Calculated properties

La2 Mn4 Sn4 Y1 in Immm; r2SCAN (remark: not the ground state); density of states within about 0.4 eV of the Fermi level: 0.701 states/eV per atom; spin polarisation near the Fermi level: -63.95 %; largest spin moment on one atom: 4.129 μB; energy of mixing from La3Mn4Sn4 and Y3Mn4Sn4 in the Immm structure: 12.04 meV/atom
L12 PdCu3 in Pm-3m, Au substituting for Cu, 16.7% Au; WC; density of states within about 0.4 eV of the Fermi level: 0.343 states/eV per atom
Ag3 Au5 In6 Sn2 in Pmm2, neutral vacancy on the Sn sublattice (next to 1 Ag and 6 Au), 32-atom supercell; PBEsol (remark: doubtful); density of states within about 0.4 eV of the Fermi level: 0.349 states/eV per atom
S8 Sn2 Ta1 Zr1 in P2/m, neutral Sn self-interstitial, 24-atom supercell; HSE06+D3(BJ); density of states within about 0.4 eV of the Fermi level: 0.191 states/eV per atom
Ti5Al2CN2 in R-3m, Bi substituting for Ti (next to 6 N), 1 in 20; vdW-DF2; density of states within about 0.4 eV of the Fermi level: 0.487 states/eV per atom
As8 Hf3 Y5 in R3̄m, substitutional P on the As site (next to 3 Hf and 3 Y), 1 of 16 replaced; TM; density of states within about 0.4 eV of the Fermi level: 0.311 states/eV per atom
Ga1 Pt1 Sc1 in P6̄2m; optB86b-vdW; density of states within about 0.4 eV of the Fermi level: 0.585 states/eV per atom
LaCoAl in Pbcm, Rh substituting for Co, 1 in 8; HISS (remark: doubtful: it relaxed to a cell whose proportions differ from the given one's by over 8%); density of states within about 0.4 eV of the Fermi level: 0.311 states/eV per atom
Au1 Bi3 Ca4 in P4/mmm, substitutional Hg on the Au site, 1 of 4 replaced; r2SCAN-L; density of states within about 0.4 eV of the Fermi level: 0.345 states/eV per atom
Ag9 Al1 Zn2 in P4/mmm, neutral vacancy on the Ag sublattice (site 1 of 4), 24-atom supercell; LDA (remark: doubtful); density of states within about 0.4 eV of the Fermi level: 0.273 states/eV per atom
Ge4 Pt1 Sr2 Zn3 in P4̄m2, neutral Pt-on-Ge antisite (site 1 of 3), 30-atom supercell; PBEsol; density of states within about 0.4 eV of the Fermi level: 0.372 states/eV per atom
Fe3 Ta2 Ti1 in P4/mmm, neutral vacancy on the Fe sublattice (14-fold site), 24-atom supercell; AM05; density of states within about 0.4 eV of the Fermi level: 0.871 states/eV per atom; spin polarisation near the Fermi level: 39.27 %; net spin moment of the cell: 5.265 μB; largest spin moment on one atom: 1.085 μB
Ba1 Ir1 Ni1 Si2 in I4̄m2, substitutional Mn on the Ir site, 1 of 5 replaced; HSE06; density of states within about 0.4 eV of the Fermi level: 0.309 states/eV per atom
Ag1 Mo3 in Cmmm, neutral Ag-on-Mo antisite (8-fold site), 36-atom supercell; HSE06; density of states within about 0.4 eV of the Fermi level: 0.532 states/eV per atom
zeta′-Au₅Sn, substitutional Sc on the Sn site, 1 of 4 replaced; HSE06; density of states within about 0.4 eV of the Fermi level: 0.261 states/eV per atom
Ge1 Si2 Ti3 Zr3 in P31m, neutral vacancy on the Ti sublattice, 27-atom supercell; HSE12s; density of states within about 0.4 eV of the Fermi level: 0.604 states/eV per atom